| formula | space group | system | functional | remark | HSE06-BTE ⟨κl⟩ at 600 K [W/(m·K)] | phonon thermal conductivity κph in the direction where it is lowest, from the Boltzmann equation with HSE06 at 600 K [W/(m·K)] | max-to-min anisotropy ratio of the phonon thermal conductivity at 600 K from HSE06 BTE calculations |
|---|---|---|---|---|---|---|---|
| MgCr2O4 | Fd-3m | temperature: 600 | Boltzmann equation in the hybrid HSE06 | without scattering by spins | 24.55 | 24.55 | 1.00 |